{"compound": "rhombohedral Al2Li3 (0001)", "space_group": "R-3m, #166", "system": "14.1 Å film", "method": "PBE", "electronic DOS in a window of about ±0.2 eV centered on the Fermi energy [states/eV per atom]": 0.471}
{"compound": "HfSnO4", "space_group": "P-421m", "system": "(100) surface, 9.7 Å film", "method": "r2SCAN", "VBM depth below vacuum [eV]": 8.22}
{"compound": "PbGe", "space_group": "F-43m", "system": "neutral Pb vacancy, 32-atom cell", "method": "RPBE", "remark": "doubtful", "electronic DOS in a window of about ±0.4 eV centered on the Fermi energy [states/eV per atom]": 0.410}
{"compound": "monoclinic HfSe2 (hafnium diselenide)", "space_group": "P2_1/c, #14", "system": "(001) slab, 16.2 Å film", "method": "PBEsol", "electron affinity [eV]": 4.53}